Ir1 Zn1 Zr1 (Cmcm), (130) surface plane by RPBE => adsorption energy of H by RPBE -0.431 eV
Cu1 In1 Se4 Sn1 (I-4), interstitial Ga atom (Ga_{i}) by the study of a defect (r2SCAN, against HSE06's band edges) => defect's formation energy in mid-gap, under the growth that favours it 1.79 eV, interstitial's formation energy in mid-gap, from its element 0.53 eV
Ge4 Mg1 O12 V2 (P1) by r2SCAN+U => largest atomic moment 1.51 μB, magnetisation 0.00 T, lead of parallel spins over the best other order -1 meV per magnetic atom
BeGeN2 (Pca21) by r2SCAN => net magnetic moment 0.00 μB/atom
Ge4 Nd1 Ni6 (P-6m2), (10-10) surface plane, no spin by r2SCAN => surface energy 1.53 J/m2
Co1 Si31 Ti16 (C2) by r2SCAN (remark: the magnetic order is undecided) => largest atomic moment 1.74 μB, magnetisation 0.03 T, size of the spin polarisation at Fermi level 2 %, lead of parallel spins over the best other order 1 meV per magnetic atom
Th5Pb3 (P63/mcm) by RPBE (remark: −3.37 eV on another face) => adsorption energy of N by RPBE -3.03 eV
ScCoAl (Cmcm) by r2SCAN => bulk modulus 112 GPa
In1 Si16 Zr15 (Cm) by r2SCAN => volume 17.8 Å³/atom
ordered Hg0.125Zn0.875TeO4 (C2), (010) surface plane by r2SCAN => surface energy 0.57 J/m2
MgInGaO4 (R3m) by r2SCAN => hole self-trapping energy 1.03 eV, depth of the self-trapped hole's level 2.71 eV, depth of the level of a hole self-trapped on O 2.71 eV
In1 Te3 Y1 (Cmc21) by HSE06 => calculated least direct gap 1.39 eV, calculated band gap with spin-orbit coupling 1.09 eV
Ta3 W1 (Immm) by r2SCAN => bulk modulus 227 GPa
NaBa7Ta16O48 (P-31m) by r2SCANh => density 6.93 g/cm³, energy above competing phases 54 meV/atom
Ag2 Cd1 Si1 Te4 (I-4) by a search for surface states (r2SCAN+rVV10) (remark: a learned potential puts a cut that couldn't be used 0.07 J/m² lower) => calculated part of the gap that surface states fill 0.14 eV, calculated reach of filled surface states into the gap 0.11 eV, calculated reach of empty surface states into the gap 0.03 eV
Nb4CuSi (P4/mcc) by r2SCAN+rVV10 => calculated band gap 0.00 eV
Mo1 O4 Ta1 (Cmmm) by r2SCAN+U => largest atomic moment 1.72 μB, magnetisation 0.00 T, lead of parallel spins over the best other order -72 meV per magnetic atom
Hf2TiO6 (Pbcn), gap: HSE06, wavelength: 589, thickness: 500 by r2SCAN with independent particles and HSE06's gap => spread of the onset of absorption between polarisations 0.02 eV, absorption coefficient at 589 nm 0.00 per μm, limiting solar efficiency of a film 500 nm thick 0.0 %, electronic permittivity by independent particles 4.56, Abbe number 33.5
ordered Cu3Ta0.5Nb0.5Te4 (P-4m2), (110) surface plane by r2SCAN+rVV10 => ionization energy 4.55 eV
zincblende AlP (F-43m), (110) surface plane by r2SCAN+rVV10 => ionization energy 5.97 eV
Al2 Th1 (P6/mmm) by LDA => density 7.08 g/cm³, energy above competing phases -38 meV/atom, states at Fermi level 0.20 per eV per atom; vs lab value: density 6.85 g/cm³ (AlB2 type, powder, X-ray density)
BaSr3 (Pm-3m) by PBEsol => net magnetic moment 0.00 μB/atom
MgZr(SO4)3 (R-3) by r2SCAN+rVV10 => net magnetic moment 0.00 μB/atom
PdH6C4O4 (P21/m) by r2SCAN+rVV10 => density 2.30 g/cm³, energy above competing phases 184 meV/atom, cohesive energy 4.64 eV/atom
Co1 Se3 Y4 (P2/c) by r2SCAN => largest atomic moment 0.91 μB, magnetisation 0.00 T, lead of parallel spins over the best other order -155 meV per magnetic atom
Pd15 Th4 Zn1 (P4/mmm), interstitial F atom (F_{i}) by r2SCAN => binding energy of one added F atom 1.59 eV, volume that one added F atom takes up 15.1 Å³, change of the cell's net moment with one F atom added 0.00 μB
GdHg2Sn (P4/mmm), (111) surface by RPBE => adsorption energy of H by RPBE 0.15 eV, adsorption energy of Cl by RPBE -1.66 eV, adsorption energy of H less that of Cl by RPBE 1.81 eV
B1 Ni3 (Pnma), interstitial P atom (P_{i}) by r2SCAN (remark: with one B atom pushed out of its site, with the framework broken) => binding energy of one added P atom 0.17 eV
Ca1 O2 (I4/mmm) by r2SCAN => net magnetic moment 0.00 μB/atom
B3 Sc1 W1 (Cmcm), (111) surface plane by r2SCAN => work function 4.05 eV
Ba2 O5 S1 (C2/m) by r2SCAN => density 4.54 g/cm³, energy above competing phases 28 meV/atom, cohesive energy 5.16 eV/atom
Co3 Sn1 Ti2 (P-3m1), (10-12) surface plane by r2SCAN => surface energy 2.34 J/m2